DFT results

| formula | space group | theory | result |
|---|---|---|---|
| BaLa2ZnS5 | I4/mcm | GW (G₀W₀@r2SCAN) | computed direct gap Eg^dir 2.70 eV; VBM quasiparticle weight Z 0.77; QP renormalization factor Z_CBM 0.79; computed E_gap with SO coupling 2.70 eV; computed minimum direct band gap with spin-orbit coupling 2.70 eV |
| LaRuIr2Al4 | R-3m | r2SCAN | first-neighbor distance r(Ru–Al) 2.43 Å; first-neighbor distance r(Ir–Al) 2.51 Å; first-neighbor distance r(La–Al) 3.20 Å |